AM05 predicts that the (001) TeSe surface [P2$_{1}$2$_{1}$2$_{1}$] (slab thickness = 16.8 Å) (remark: doubtful: it includes the strain energy of another functional's geometry) has a surface formation energy of 0.10 J/m². HSE gives the (10-10) surface of Hf2Zr7 [P-62m] (22.4 Å film) (remark: doubtful: it includes the strain energy of another functional's geometry) a surface formation energy of 1.88 J/m². LAK predicts that neutral V$_\text{Y}$ (site 2 of 2) in Y$_{2}$In$_{3}$Al$_{3}$N$_{8}$ [P-4] (32-atom host supercell) has a net μ$_{spin}$ per cell of 3 Bohr magnetons and a largest local magnetic moment (spin contribution) of 0.517 Bohr magnetons. GGA-PBEsol gives the (110) MnPtCuAl surface [F-43m] (slab thickness = 4.2 Å) (remark: doubtful) a DOS within ~0.2 eV of E$_{F}$ of 0.585 states/eV per atom and a spin polarization P close to the Fermi level of -33.97 %. PET-OMAD-S (machine-learned potential) gives Ta5WPt2 [P-4m2] a bulk modulus B of 236 GPa. GGA-PBEsol gives Cd$_{3}$Zn$_{2}$TeSe$_{4}$ [Cm] a formation energy from the elements of -0.54 eV/atom. GGA-PBEsol predicts that the (100) surface of FeCoSn4 [I422] (9.5 Å film) has a work function φ of 4.34 eV. r²SCAN gives neutral V$_\text{Th}$ in RaThN$_{2}$ [P6$_{3}$/mmc] (32-atom host supercell) a calculated largest energy gap near the Fermi level of 0.511 eV and a calculated energy gap between occupied and unoccupied states of 0.000 eV. GGA-PBEsol gives a neutral Al interstitial in Y4AlCl5 [P-1] (30-atom cell) a DOS within ~0.4 eV of E$_{F}$ of 0.435 states/eV per atom. PET-OMAD-S+D3(BJ) (machine-learned potential) predicts that CuCd$_{2}$GaSe$_{4}$ [Pmn2$_{1}$] has a bulk modulus B of 63 GPa. HSE predicts that neutral Rb$_\text{i}$ in Rb$_{2}$ZnGe [Cmcm] (32-atom host supercell) has a calculated largest energy gap near the Fermi level of 0.495 eV and a largest local magnetic moment (spin contribution) of 0.025 Bohr magnetons. r²SCAN gives Mn$_{6}$Fe$_{3}$Co$_{2}$Ge [Cmmm] a total magnetic moment per atom of 1.85 μ_B/atom. HSE predicts that Cs$_\text{Ba}$ in Ba$_{2}$HfTaO$_{6}$ [Fm-3m] (1-in-8 replacement) has a substitutional energy of 1.31 eV. HSE predicts that neutral H$_\text{i}$ in ZrTa$_{2}$AlC$_{2}$ [P6$_{3}$/mmc] (48-atom host supercell) (remark: doubtful: the average over energy may be far from the value at the Fermi level itself, and can even change the other way) has a DOS within ~0.4 eV of E$_{F}$ of 0.231 states/eV per atom. GGA-PBEsol gives Cs$_{2}$SnBr$_{2}$I$_{2}$ [I4/mmm] an atomic volume of 44.7 Å^3/atom. GGA-PBEsol gives Ti$_\text{Sc}$ in SrScSb [I4/mmm] (1-in-10 replacement) (remark: doubtful: the cells may be in different spin or electronic states, so their differences needn't come from the stated change) a substitutional energy of 0.55 eV. GGA-PBEsol gives a N_O center (5-fold site) in Cu3SmBa2O6 [P4/mmm] (1 of 24 replaced) a lattice constant a of 3.848 angstrom, a cell length c of 11.84 angstrom, an average distance from the impurity site to its closest neighbour of 1.750 angstrom and a ΔV$_{atom}$/V$_{atom}$ of 0.329 %. HSE gives Hf$_{2}$PdSi$_{2}$ [C2/m] (remark: doubtful: it includes the strain energy of another functional's geometry) a formation energy from the elements of -0.97 eV/atom. HSE predicts that Sb$_\text{Sn}$ in Mg$_{6}$Ag$_{5}$Sn [Immm] (1-in-4 replacement) has a DOS within ~0.4 eV of E$_{F}$ of 0.241 states/eV per atom. BLYP gives a (001) film of RbTiSe$_{2}$ (≈8-Å-thick layer with the outermost Se substituted by Te, indices in the ordered crystal's lattice basis) a total magnetic moment per atom of 0.25 μ_B/atom. GGA-PBEsol predicts that the (010) La$_{6}$PS$_{5}$ surface [C2/m] (slab thickness = 12.4 Å) has a surface formation energy of 1.05 J/m². BEEF-vdW predicts that the (100) ZrTiSi surface [P4/nmm] (slab thickness = 3.8 Å) has a work function φ of 3.84 eV. r²SCAN+D3(BJ)-ATM gives BaIrIn$_{2}$ [R3m] a DOS within ~0.4 eV of E$_{F}$ of 0.528 states/eV per atom. HSE predicts that MgZn$_{3}$S$_{2}$Te$_{2}$ [Cm] has a calculated electronic band gap of 1.39 eV. HSE12 predicts that Pb3ZnSTe3 [Amm2] has a calculated electronic band gap of 1.28 eV. DD-r²SCANH predicts that F substituting for O (site 2 of 2) in Mn3B2O6 [Pnnm] (1 in 24) (remark: not the ground state) has a calculated largest energy gap near the Fermi level of 2.278 eV, a calculated energy gap between occupied and unoccupied states of 2.006 eV, a net μ$_{spin}$ per cell of 59 Bohr magnetons and a largest local magnetic moment (spin contribution) of 4.486 Bohr magnetons. SOGGA predicts that the (10-10) Ti$_{2}$Ni$_{3}$Cu$_{3}$ surface [R32] (slab thickness = 3.9 Å) has a work function φ of 4.03 eV. r²SCAN predicts that the (100) AuAl surface [I4/mcm] (slab thickness = 13.1 Å) has a surface formation energy of 0.66 J/m². GGA-PBEsol predicts that the (001) BaMgAg surface [Pnma] (slab thickness = 9.0 Å) (remark: doubtful) has a DOS within ~0.2 eV of E$_{F}$ of 0.787 states/eV per atom. GGA-PBEsol predicts that the (10-10) Y$_{3}$RuIn$_{3}$Ge$_{2}$ surface [P-62m] (slab thickness = 18.8 Å) has a work function φ of 3.32 eV. r²SCAN predicts that Pt$_\text{Pd}$ (9-fold site) in Pd$_{3}$Te$_{2}$ [Cmcm] (with 5.56% platinum) has a lattice constant a of 3.901 angstrom, a b of 12.79 angstrom, a cell length c of 7.954 angstrom, a mean dopant–neighbour distance over the 9 closest atoms of 2.855 angstrom and a ΔV$_{atom}$/V$_{atom}$ of 0.086 %. r²SCAN gives Ba$_{4}$SnGeO$_{8}$ [Pm] a formation energy from the elements of -2.58 eV/atom.